r2SCAN run on cubic Sc2O3, Cl_i migration, path: the lowest for long-range travel, charge +1 (remark: a rival form or path lies close; not checked against measurements) finished: migration volume ΔV_m = ∂E_m/∂P = -4.3 Å^3, lowest slope of migration energy vs. tensile biaxial strain in the (001) plane among hop orientations = -32 meV/%, rate of change of the diffusion barrier with equibiaxial tensile strain in the (001) plane, highest value over orientations = 170 meV/%, lowest (signed) strain coefficient of the migration energy among orientations, under uniaxial tension along [110] = -126 meV/%, maximum strain derivative of the migration barrier over orientations, uniaxial stress along [110] (tensile strain positive) = 102 meV/%
PBEsol run on zinc-blende InP (F-43m), Sn_i migration, path: the lowest for long-range travel, charge 0 (remark: a rival form or path lies close; the same calculation in r2SCAN missed its lab check) finished: migration volume ΔV_m = ∂E_m/∂P = 0.4 Å^3, lowest slope of migration energy vs. tensile biaxial strain in the (001) plane among hop orientations = -44 meV/%, rate of change of the diffusion barrier with equibiaxial tensile strain in the (001) plane, highest value over orientations = 19 meV/%, lowest (signed) strain coefficient of the migration energy among orientations, under uniaxial tension along [110] = -42 meV/%, maximum strain derivative of the migration barrier over orientations, uniaxial stress along [110] (tensile strain positive) = 10 meV/%
PBEsol run on α-quartz GeO2 (P3121), Pd migration by the interstitial mechanism, path: the lowest for long-range travel along one line, charge +2 (remark: a rival form or path lies close; not checked against measurements) finished: migration volume ΔV_m = ∂E_m/∂P = 9.0 Å^3, biaxial strain sensitivity of the activation energy for migration, (001) plane, tension positive = -11 meV/%, lowest (signed) strain coefficient of the migration energy among orientations, under uniaxial tension along [100] = -8 meV/%, maximum strain derivative of the migration barrier over orientations, uniaxial stress along [100] (tensile strain positive) = 3 meV/%
PBEsol run on B3 AlAs, Al-vacancy-assisted migration of Al-site Sn, path: the lowest for long-range travel, charge -2 (remark: a rival form or path lies close; not checked against measurements) finished: migration volume ΔV_m = ∂E_m/∂P = 0.0 Å^3, lowest slope of migration energy vs. tensile biaxial strain in the (001) plane among hop orientations = -62 meV/%, rate of change of the diffusion barrier with equibiaxial tensile strain in the (001) plane, highest value over orientations = 71 meV/%, lowest (signed) strain coefficient of the migration energy among orientations, under uniaxial tension along [110] = -32 meV/%, maximum strain derivative of the migration barrier over orientations, uniaxial stress along [110] (tensile strain positive) = 48 meV/%
r2SCAN run on tetragonal rutile SnO2, Br_i migration, path: the lowest for long-range travel along one line, charge +1 (remark: a rival form or path lies close; not checked against measurements) finished: migration volume ΔV_m = ∂E_m/∂P = -0.8 Å^3, biaxial strain sensitivity of the activation energy for migration, (001) plane, tension positive = -94 meV/%, lowest (signed) strain coefficient of the migration energy among orientations, under uniaxial tension along [100] = -56 meV/%, maximum strain derivative of the migration barrier over orientations, uniaxial stress along [100] (tensile strain positive) = 18 meV/%
HSE06 run on cuprite (Cu2O), K_i migration, path: the lowest for long-range travel, charge +1 (remark: a rival form or path lies close; not checked against measurements) finished: migration volume ΔV_m = ∂E_m/∂P = -13.7 Å^3, lowest slope of migration energy vs. tensile biaxial strain in the (001) plane among hop orientations = -22 meV/%, rate of change of the diffusion barrier with equibiaxial tensile strain in the (001) plane, highest value over orientations = 55 meV/%, lowest (signed) strain coefficient of the migration energy among orientations, under uniaxial tension along [110] = -52 meV/%, maximum strain derivative of the migration barrier over orientations, uniaxial stress along [110] (tensile strain positive) = 37 meV/%
RPBE run on Ag (Fm-3m), Nb migration by the vacancy mechanism, path: the lowest for long-range travel, on Ag's site, paired with a vacancy of Ag (remark: a rival form or path lies close; the same calculation in PBEsol missed its lab check) finished: migration volume ΔV_m = ∂E_m/∂P = 1.7 Å^3, lowest slope of migration energy vs. tensile biaxial strain in the (111) plane among hop orientations = -23 meV/%, rate of change of the diffusion barrier with equibiaxial tensile strain in the (111) plane, highest value over orientations = 5 meV/%, lowest (signed) strain coefficient of the migration energy among orientations, under uniaxial tension along [100] = -55 meV/%, maximum strain derivative of the migration barrier over orientations, uniaxial stress along [100] (tensile strain positive) = 26 meV/%
PBEsol run on Ni (Fm-3m), Re migration by the vacancy mechanism, path: the lowest for long-range travel, on Ni's site, paired with a vacancy of Ni (remark: a rival form or path lies close; the same calculation in RPBE missed its lab check) finished: migration volume ΔV_m = ∂E_m/∂P = 0.1 Å^3, lowest slope of migration energy vs. tensile biaxial strain in the (111) plane among hop orientations = -19 meV/%, rate of change of the diffusion barrier with equibiaxial tensile strain in the (111) plane, highest value over orientations = 17 meV/%, lowest (signed) strain coefficient of the migration energy among orientations, under uniaxial tension along [100] = -90 meV/%, maximum strain derivative of the migration barrier over orientations, uniaxial stress along [100] (tensile strain positive) = 44 meV/%
PBEsol run on zircon (ZrSiO4), Cl_i migration, path: the lowest for long-range travel along one line, charge +1 (remark: a rival form or path lies close; not checked against measurements) finished: migration volume ΔV_m = ∂E_m/∂P = 3.3 Å^3, biaxial strain sensitivity of the activation energy for migration, (001) plane, tension positive = -112 meV/%, lowest (signed) strain coefficient of the migration energy among orientations, under uniaxial tension along [100] = -168 meV/%, maximum strain derivative of the migration barrier over orientations, uniaxial stress along [100] (tensile strain positive) = 62 meV/%
r2SCAN run on alpha-CaF2, Ca-vacancy-assisted migration of Ca-site Al, path: the lowest for long-range travel, charge -1 (remark: a rival form or path lies close; not checked against measurements) finished: migration volume ΔV_m = ∂E_m/∂P = 5.9 Å^3, lowest slope of migration energy vs. tensile biaxial strain in the (001) plane among hop orientations = -104 meV/%, rate of change of the diffusion barrier with equibiaxial tensile strain in the (001) plane, highest value over orientations = 52 meV/%, lowest (signed) strain coefficient of the migration energy among orientations, under uniaxial tension along [110] = -81 meV/%, maximum strain derivative of the migration barrier over orientations, uniaxial stress along [110] (tensile strain positive) = 109 meV/%
PBEsol run on α-Al2O3 (R-3c), Mn_i migration, path: the lowest for long-range travel within one plane, charge +1 (remark: a change of spin could lower the barrier; a rival form or path lies close; not checked against measurements) finished: migration volume ΔV_m = ∂E_m/∂P = 9.0 Å^3
PBEsol run on C-type Y2O3, O-vacancy-assisted migration of O-site N, path: the lowest for long-range travel, charge -1 (remark: a rival form or path lies close; not checked against measurements) finished: migration volume ΔV_m = ∂E_m/∂P = 1.9 Å^3, lowest slope of migration energy vs. tensile biaxial strain in the (001) plane among hop orientations = -53 meV/%, rate of change of the diffusion barrier with equibiaxial tensile strain in the (001) plane, highest value over orientations = 29 meV/%, lowest (signed) strain coefficient of the migration energy among orientations, under uniaxial tension along [110] = -42 meV/%, maximum strain derivative of the migration barrier over orientations, uniaxial stress along [110] (tensile strain positive) = 26 meV/%
HSE06 run on zinc-blende GaP (F-43m), As_i migration, path: the lowest for long-range travel, charge +1 (remark: a rival form or path lies close; not checked against measurements) finished: migration volume ΔV_m = ∂E_m/∂P = -1.6 Å^3, lowest slope of migration energy vs. tensile biaxial strain in the (001) plane among hop orientations = -12 meV/%, rate of change of the diffusion barrier with equibiaxial tensile strain in the (001) plane, highest value over orientations = 43 meV/%, lowest (signed) strain coefficient of the migration energy among orientations, under uniaxial tension along [110] = -68 meV/%, maximum strain derivative of the migration barrier over orientations, uniaxial stress along [110] (tensile strain positive) = 67 meV/%
PBEsol run on zinc-blende ZnS (F-43m), N_i migration, path: the lowest for long-range travel, charge -1 (remark: a rival form or path lies close; not checked against measurements) finished: migration volume ΔV_m = ∂E_m/∂P = 0.5 Å^3, lowest slope of migration energy vs. tensile biaxial strain in the (001) plane among hop orientations = -74 meV/%, rate of change of the diffusion barrier with equibiaxial tensile strain in the (001) plane, highest value over orientations = 51 meV/%, lowest (signed) strain coefficient of the migration energy among orientations, under uniaxial tension along [110] = -49 meV/%, maximum strain derivative of the migration barrier over orientations, uniaxial stress along [110] (tensile strain positive) = 43 meV/%